Simulation summary

Task: estimate the r2SCAN result for ZnO doped to 10^19 cm⁻³ with lithium, grown at 1300 °C in 10^0 bar of hydrogen with the anion chemical potential a fraction 1 of the way from the anion-poor to the anion-rich limit, and subsequently annealed at 1100 °C (remark: hydrogen from H2 or its compound with the anion, whichever gives it the lower chemical potential).
Answer: E<sub>F</sub> (T = 300 K) 0.130 eV, acceptor ionisation energy 0.234 eV, decimal logarithm of the solubility in atoms per cubic centimetre 21.21 and dopant supersaturation -1.27 eV